When tetragonal Ti4NiRh (space group P4/mmm, No. 123) ((001) in-plane biaxial strain of -2%) is calculated with DFT-PBEsol, the energy difference ΔE with respect to the unstrained lattice is 9.517 meV per atom and the mean in-plane stress (negative in compression) is -4.700 GPa.

When LuGa2Al4P7 (space group Imm2) is calculated with PET-OMAD-S (machine-learned potential), the minimum optical phonon frequency ω_min at the Γ point (imaginary modes negative) is -27.57 cm-1.